DFT results

* Al<sub>5</sub>NAs<sub>3</sub>Sb [Cm]: PET-OMat-S (machine-learned potential) incompressibility 65 GPa
* Co<sub>3</sub>Ni<sub>3</sub>GeSi<sub>5</sub> [Pmm2], under biaxial strain of -0.5% in the (001) plane: DFT-r2SCAN magnetic moment 0.1 Bohr magnetons per atom
* Mg<sub>2</sub>Pt<sub>2</sub>ZnIn [P-4m2], under 4 GPa: r2SCAN+D3(BJ)-ATM mean density of states in a window of roughly ±0.2 eV centred on E<sub>F</sub> 0.387 states/eV per atom
* ZnSc<sub>2</sub>SnO<sub>6</sub> [R3]: DFT-PBEsol conduction-band effective mass 0.44 m0
* CuPbSeF [P4/nmm]: DFT-r2SCAN (remark: doubtful) conduction-band effective mass 0.66 m0
* Hf<sub>6</sub>HgBi<sub>2</sub> [P-62m]: DFT-PBEsol (remark: without LO-TO splitting) top zone-centre optical mode 175 cm^-1
* VMo<sub>3</sub>S<sub>7</sub>Se [P3m1], in the unit cell of NbMo<sub>3</sub>S<sub>7</sub>Se: r2SCAN+D3(BJ) incompressibility 49 GPa
* MgY<sub>2</sub>Ag [P4/mmm]: DFT-PBEsol mean atomic volume 24 Å³/atom